First-principles data

Task: estimate the r2SCAN result for Na<sub>4</sub>Ag<sub>2</sub>Br<sub>5</sub>Cl (Cmmm, orthorhombic).
Answer: cell volume per atom 24.9 Å3/atom